Simulation summary

TaZr$_2$Se$_6$ (C2/m, No. 12)
functional: r²SCAN+rVV10
occupation n_4d per Zr atom: 2.8
occupation n_5d per Ta atom: 3.7
occupation n_4p per Se atom: 4.4
mean energy of the filled selenium 4p states measured from the Fermi level: -3.36 eV

Au$_4$Pd$_3$Zr$_2$ (C2/m, No. 12)
functional: r²SCAN
L*: 76
a*: 1
b* value: -1
chroma in the CIE L*a*b* colour space: 1

Be2TeS (I-42d)
functional: r²SCAN with spin–orbit coupling
spin-orbit split-off energy: 0.57 eV
energy separation of the spin-split valence bands: 0.00 meV
linear spin-splitting coefficient for holes: 0.11 eV Å
spin-orbit-induced spin splitting in the conduction band: 0.00 meV

GaNi$_3$Sc$_3$ (Cmcm, No. 63)
functional: r²SCAN
spectral reflectance R(λ) at 450 nm: 50 %
spectral reflectance R(λ) at 550 nm: 49 %
spectral reflectance R(λ) at 633 nm: 52 %
spectral reflectance R(λ) at 650 nm: 52 %

PuBiRb$_2$Se$_4$ (P2/m, No. 10)
functional: r²SCAN+rVV10
theoretical minimum direct band gap: 0.87 eV
theoretical band-gap energy (incl. SOC): 0.46 eV

PuSI (Pmmn)
functional: r²SCAN+rVV10 shifted to the HSE06 gap
static refractive index n(0): 2.25
optical dielectric constant: 5.06
refractive index n (λ = 589 nm): 2.54
long-wavelength Δn: 0.216
optical birefringence at 589 nm: 0.503
direct absorption edge (α = 1 μm⁻¹): 2.35 eV

Ca$_2$BN$_2$ (I4/mmm, No. 139)
functional: r²SCAN
spectral reflectance R(λ) at 450 nm: 12 %
spectral reflectance R(λ) at 550 nm: 34 %
spectral reflectance R(λ) at 633 nm: 29 %
spectral reflectance R(λ) at 650 nm: 29 %

NbScGe (I4/mmm, No. 139)
functional: r²SCAN
average on-site plus induced spin moment μ$_s$ per Sc: 0.42 μ_B

In$_2$Mn$_3$Cl$_8$ (C2/m, No. 12)
functional: r²SCAN+U+rVV10
mean Bader effective charge Q$_B$ of Mn: 1.46 e
mean Bader effective charge Q$_B$ of In: 0.82 e
mean Bader effective charge Q$_B$ of Cl: -0.75 e

C18H24Br4I2S8 (C2/m)
functional: HSE
theoretical bandgap: 0.90 eV

Ga$_4$Pd$_3$Y (P4/mmm, No. 123)
functional: r²SCAN
real permittivity ε′ at 633 nm: -11
ε$_2$ at 633 nm: 10

Sn$_2$Mn$_3$ (R-3m, No. 166)
functional: r²SCAN
mean Bader effective charge Q$_B$ of Mn: 0.27 e
mean Bader effective charge Q$_B$ of Sn: -0.40 e